Calculated properties

crystal & case & method & remark & result \\
\hline
low quartz (SiO2) & Zr atom occupying a Si lattice site adjacent to an As atom occupying a Si lattice site, net spin 0 μB at charge +1 and 1 μB at charge 0 & HISS & one charge is never the lowest (negative U) & mass-weighted displacement ΔQ between the charge states (+1/0) 7.78 amu^½ Å; largest displacement of an atom between the charge states (+1/0) 0.76 Å \\
hexagonal La2O3 & native O interstitial adjacent to a Si atom occupying a La lattice site, charge -1, at a 4-fold site of O, C1 but nearly Cs symmetry, local vibrational mode: the highest of 5, mainly a stretch of Si-O & PBEsol at r2SCAN's lattice & its lab check passed, but had no case like this; the structure may be metastable in r2SCAN & harmonic wavenumber 870 cm-1 \\